Calculated properties

When thermal ALD of Mo on Mo(111) from MoCl4, then CH3OH (doses: 10 Pa for 2 s then 100 Pa for 10 s, with 5 s purges) is calculated with a mean-field microkinetic model on r2SCAN+rVV10//rev-vdW-DF2 (worse than guessing on published processes) (remark: this model missed its lab check; saturation is unsure, as dense layers rebuild the surface; no growth of Mo; that may be false, as this functional puts deposition too far uphill), the net GPC (Mo, 300 °C) is 0.055 atoms/nm².